Formula; Space group; Case; Theory; Remark; Result; measured
AsCaMgSbSr; Cmc2₁; (110) face, 8.7 Å thick film; PET-OMAD-S (machine-learned potential); -; surface energy σ 0.8 J m-2; -
chalcopyrite-ordered AsGa₂Sb; -; (110) face, 4.2 Å thick film; HSE06; -; calculated bandgap energy 1.9 eV; bulk GaAs0.5Sb0.5 (alloy, F-43m): band gap 0.81 eV
YSc2InN4; Imma; (110) surface, 11.5 Å film; HSE06; -; calculated direct gap Eg,dir 2.278 eV; -
Ca2GaGeAs; P21/m; -; LDA; -; mean atomic volume 24 A^3/atom; -
F₈Ge₂Sn; -; neutral V(F) (site 1 of 3) in a sheet, 33-site supercell; HSE06; doubtful; CBM depth below vacuum 4.7 eV; -
tantalum diarsenide (TaAs₂); I4/mmm; (100) face, 10.2 Å thick film; optB88-vdW; doubtful: it includes the strain energy of another functional's geometry; surface energy σ 1.4 J m-2; -
Ca4HfNb3N8; R-3m; -; optB86b-vdW; doubtful: it includes the strain energy of another functional's geometry; E_f -1.5 eV per atom; -
Zr2TiVS8; P-3m1; Cl substituting for S (site 1 of 4), 1 in 24; BEEF-vdW; doubtful: the cells may differ in a second way, such as a distortion that only some of them made, so their differences needn't come from the stated change; "net spin magnetic moment per cell 4 μB; maximum atom-resolved spin moment 1.171 μB"; -
AgGeLaTe₃; P2₁/m; neutral Ge(Te) (next to 1 Ag, 2 Ge and 3 La), 24-atom supercell, elemental reference states; HSE06; doubtful: it includes the strain energy of another functional's geometry; defect formation energy 2.7 eV; -
Ag₂AuMg₃; -; slab cut parallel to the (101) plane, t_film ≈ 9 Å, surface ∥ parent {310}_cubic; HSE06; -; calculated bandgap energy 0.0 eV; -
Al₄Ca₂CuPd; Amm2; (010) face, 10.4 Å thick film; vdW-DF2; doubtful: it includes the strain energy of another functional's geometry; surface energy σ 0.9 J m-2; -
IrNbTiV; -; slab cut parallel to the (110) plane, film thickness ~13 Å; SG4; -; E_vac − EF 4.4 eV; -
delafossite YCuO2; R-3m; P substituting for O, 1 in 26; r2SCAN+rVV10; -; substitution energy E_sub 6.1 eV; -
Ir₃Mg₂Zn₆; C2/m; -; PBEsol; -; compression modulus 145 GPa; -
BiK₃O₄; P-1; (110) face, 7.6 Å thick film; HISS+SOC; -; CBM depth below vacuum 2.3 eV; -
Al₈InSr₅; R-3m; Ba(Sr) (18-fold site), substituted fraction x = 1/20; optB88-vdW; -; density of electronic states g(E) within roughly 0.4 eV on either side of the Fermi level 0.462 states/eV per atom; -
Al₅Co₂NiRu₂; R-3m; -; HSE12s; -; calculated bandgap energy 0.0 eV; -
At; Cmce; sheet, 4 layers; HSE06+D3; -; CBM depth below vacuum 4.7 eV; -
HfTi2CrC4; C2/m; -; r²SCAN; -; mean atomic volume 10 A^3/atom; -
Hf₂S₅SeTi; -; ultrathin sheet; v2-sregTM; -; ionization energy 6.2 eV; -
Co₃Ni₂Rh; P3m1; (11-20) face, 5.1 Å thick film; r²SCAN; -; E_vac − EF 4.4 eV; -
CsGaS₃; P2₁/c; In(Ga), substituted fraction x = 1/8; PBEsol; -; substitution energy E_sub 0.6 eV; -
C₄Ta₂TiW; I-4m2; (100) face, 8.8 Å thick film; r²SCAN; -; "⟨dNN⟩ 2.097 Å; film thickness (nucleus to nucleus) 6.790 Å; separation of the closest pair of atoms 1.963 Å"; -
B₂PSb; R3m; (11-20) face, 10.4 Å thick film; PBEsol; -; calculated bandgap energy 0.0 eV; -
Cd₄S₃Se; P-4m2; neutral V(S) (site 2 of 2), 32-site supercell; HISS; -; "calculated largest spacing between adjacent energy levels near the Fermi level 2.322 eV; calculated HOMO-LUMO gap 2.322 eV"; -
AlAsC₂Mn₄; P-6m2; (11-20) face, 5.8 Å thick film; HSE06; -; "density of electronic states g(E) within roughly 0.2 eV on either side of the Fermi level 0.283 states/eV per atom; spin polarization near the Fermi level -11.09 %; maximum atom-resolved spin moment 3.107 μB"; -
ZrRh8Sb2; Immm; (001) surface, 18.2 Å film; HSEsol; -; calculated bandgap energy 0.0 eV; -
Ni₂Sc; Fd-3m; -; WC; -; density of electronic states g(E) within roughly 0.4 eV on either side of the Fermi level 0.817 states/eV per atom; -
Ta2O5; Cmcm; neutral Ta vacancy, 42-atom cell, O-rich; BLYP; doubtful: it includes the strain energy of another functional's geometry; defect formation energy 4.9 eV; -
Fe5Co3PtNi; P4mm; (110) surface, 3.8 Å film; PBEsol; -; surface energy σ 2.5 J m-2; -
AgAl₃Cu₄; P3m1; -; PBEsol; -; density of electronic states g(E) within roughly 0.2 eV on either side of the Fermi level 0.288 states/eV per atom; -
Mo₃Ti₄; R-3m; -; SevenNet-l3i5 (machine-learned potential); -; lowest zone-centre optic mode frequency (negative when imaginary) 106.8 cm⁻¹; -